First-principles data

- TiSi2 in Fddd, free-standing 0.87 nm thick (111) film, with a the shortest axis and c the longest, 14 atomic layers, both faces Si-terminated and cut 0.28 Å above the next Si layer, with 4.4 H atoms/nm² adsorbed in an ordered layer on the top face, 300 K, current along [10-1]: r2SCAN (remark: not checked against measurements; for the clean film: partly reconstructed from the ideal cut) ballistic conductance relative to the clean film along the same crystal direction 0.836